Computed values

r2SCAN+D3(BJ)-ATM+SOC gives A15 Mo3Sn (Pm-3n, #223) a near-Fermi-level density of states (DOS, window half-width ≈ 0.4 eV) of 0.547 states/eV per atom. HSE gives trigonal Ga3B15P17O (P31m, #157) a near-Fermi-level density of states (DOS, window half-width ≈ 0.4 eV) of 0.034 states/eV per atom. LDA gives neutral F in an interstitial position in monoclinic SnSi7 (tin silicide) (P21/m, #11) (cell size N_atoms = 32) a near-Fermi-level density of states (DOS, window half-width ≈ 0.4 eV) of 0.079 states/eV per atom. rev-vdW-DF2 predicts that a Rh-for-Ir substitution in tetragonal Mg-Ir-Zn compound Mg4IrZn (I4/m, #87) (1 out of 10) has a near-Fermi-level density of states (DOS, window half-width ≈ 0.4 eV) of 0.432 states/eV per atom. GGA-PBEsol gives neutral B in an interstitial position in hexagonal Hf-Zr-In compound Hf3ZrIn3 (P63/m, #176) (cell size N_atoms = 28) a near-Fermi-level density of states (DOS, window half-width ≈ 0.4 eV) of 0.696 states/eV per atom. r2SCAN+SOC predicts that SrPdAuAsSb (P4/nmm) has a near-Fermi-level density of states (DOS, window half-width ≈ 0.4 eV) of 0.396 states/eV per atom. r2SCAN+SOC gives Mn substituting for Mo (next to 3 C and 3 N) in Mo3RuC2N2 (P-3m1) (1 in 12) a near-Fermi-level density of states (DOS, window half-width ≈ 0.4 eV) of 0.530 states/eV per atom. HSE12 gives a Cd-for-Al substitution in tetragonal Ca2AlO4 (calcium aluminum oxide) (I4/mmm, #139) (1 out of 5) (remark: doubtful: the cell isn't fully relaxed) a near-Fermi-level density of states (DOS, window half-width ≈ 0.4 eV) of 0.282 states/eV per atom. r2SCAN+rVV10 gives rhombohedral V-Cr compound V6Cr7 (R-3m, #166) a near-Fermi-level density of states (DOS, window half-width ≈ 0.4 eV) of 0.968 states/eV per atom. OFR2 gives rhombohedral Sc-Hf-Ir-Pd compound Sc14Hf14Ir20Pd (R3, #146) a near-Fermi-level density of states (DOS, window half-width ≈ 0.4 eV) of 0.370 states/eV per atom. GGA-PBEsol gives a Ge-for-Al substitution in triclinic In2AlSb3 (indium aluminum antimonide) (P1, #1) (1 out of 6) a near-Fermi-level density of states (DOS, window half-width ≈ 0.4 eV) of 0.403 states/eV per atom. r2SCAN+SOC predicts that the neutral Al vacancy (next to 6 Al, 2 Co and 6 Ru) in orthorhombic Ru-Co-Al compound RuCoAl2 (Pmm2, #25) (cell size N_atoms = 24) has a near-Fermi-level density of states (DOS, window half-width ≈ 0.4 eV) of 0.708 states/eV per atom. r²SCAN predicts that a neutral O interstitial in Nb3Cu (P4/nmm) (32-atom cell) has a near-Fermi-level density of states (DOS, window half-width ≈ 0.4 eV) of 0.727 states/eV per atom. r²SCAN predicts that the neutral Be vacancy (site 2 of 3) in tetragonal Be-Pd compound Be12Pd (I4/mmm, #139) (cell size N_atoms = 52) has a near-Fermi-level density of states (DOS, window half-width ≈ 0.4 eV) of 0.147 states/eV per atom. r²SCAN gives rhombohedral Ag-Cu compound Ag7Cu2 (R-3, #148) (remark: doubtful) a near-Fermi-level density of states (DOS, window half-width ≈ 0.4 eV) of 0.234 states/eV per atom. r²SCAN gives neutral antisite Pt on the As sublattice in hexagonal LaPtAs (lanthanum platinum arsenide) (P63/mmc, #194) (cell size N_atoms = 36) a near-Fermi-level density of states (DOS, window half-width ≈ 0.4 eV) of 0.282 states/eV per atom. r2SCAN+rVV10 predicts that a Cd-for-Cu substitution (site 1 of 2) in tetragonal Ti2IrNiCu2Al2 (P-4m2, #115) (1 out of 8) has a near-Fermi-level density of states (DOS, window half-width ≈ 0.4 eV) of 0.515 states/eV per atom. vdW-DF3-opt2 predicts that Be substituting for Si in Co2AlSi2 (P-3m1) (16.7% Be) has a near-Fermi-level density of states (DOS, window half-width ≈ 0.4 eV) of 0.529 states/eV per atom. MGGAC predicts that a neutral native Pd interstitial in orthorhombic Pd3Sb2 (palladium antimonide) (Ibam, #72) (cell size N_atoms = 30) has a near-Fermi-level density of states (DOS, window half-width ≈ 0.4 eV) of 0.385 states/eV per atom. GGA-PBEsol predicts that the neutral Nb vacancy in tetragonal potassium hexachloroniobate(IV) (P4/mnc, #128) (cell size N_atoms = 36) has a near-Fermi-level density of states (DOS, window half-width ≈ 0.4 eV) of 0.508 states/eV per atom. r2SCAN+SOC predicts that a Se-for-P substitution in tetragonal W3P (tungsten phosphide) (I-42m, #121) (12.5% Se doping) has a near-Fermi-level density of states (DOS, window half-width ≈ 0.4 eV) of 0.589 states/eV per atom. r²SCAN predicts that an In-for-Sn substitution in tetragonal Ca4SnP (calcium tin phosphide) (P4/mmm, #123) (1 out of 4) has a near-Fermi-level density of states (DOS, window half-width ≈ 0.4 eV) of 0.349 states/eV per atom. AM05 predicts that Cu substituting for Ga in Sc3NiGa2Al3 (P31m) (1 in 6) has a near-Fermi-level density of states (DOS, window half-width ≈ 0.4 eV) of 0.405 states/eV per atom. optPBE-vdW predicts that monoclinic V-Mo-Cr compound V8Mo4Cr (C2/m, #12) has a near-Fermi-level density of states (DOS, window half-width ≈ 0.4 eV) of 1.073 states/eV per atom. HSE gives tetragonal Rh-Zn-Bi compound RhZnBi4 (P4/mmm, #123) (remark: doubtful) a near-Fermi-level density of states (DOS, window half-width ≈ 0.4 eV) of 0.330 states/eV per atom. SOGGA predicts that a Bi-for-Te substitution (site 1 of 3) in monoclinic In4SSe2Te3 (Cm, #8) (1 out of 9) has a near-Fermi-level density of states (DOS, window half-width ≈ 0.4 eV) of 0.307 states/eV per atom. HSE gives a neutral Rh vacancy (site 2 of 3) in Sr3Rh8B6 (Fmmm) (34-atom cell) a near-Fermi-level density of states (DOS, window half-width ≈ 0.4 eV) of 0.194 states/eV per atom. GGA-PBEsol gives the neutral C vacancy (site 1 of 2) in rhombohedral V5Al2C3 (vanadium aluminum carbide) (R-3m, #166) (cell size N_atoms = 40) a near-Fermi-level density of states (DOS, window half-width ≈ 0.4 eV) of 0.558 states/eV per atom. HSE12 predicts that monoclinic Sc-Ag-Hg-Al compound Sc4Ag2HgAl (C2/m, #12) has a near-Fermi-level density of states (DOS, window half-width ≈ 0.4 eV) of 0.457 states/eV per atom. r²SCAN gives the neutral Au vacancy (site 1 of 4) in tetragonal Mg-Mn-Au compound Mg2MnAu9 (P4/mmm, #123) (cell size N_atoms = 24) (remark: doubtful) a near-Fermi-level density of states (DOS, window half-width ≈ 0.4 eV) of 0.285 states/eV per atom. rVV10 gives a Sc-for-In substitution (site 1 of 2) in rhombohedral In3Te4 (indium telluride) (R-3m, #166) (16.7% Sc doping) a near-Fermi-level density of states (DOS, window half-width ≈ 0.4 eV) of 0.369 states/eV per atom. r²SCAN predicts that a Ca-for-Sr substitution in orthorhombic SrCuO2 (1 out of 8) has a near-Fermi-level density of states (DOS, window half-width ≈ 0.4 eV) of 0.174 states/eV per atom.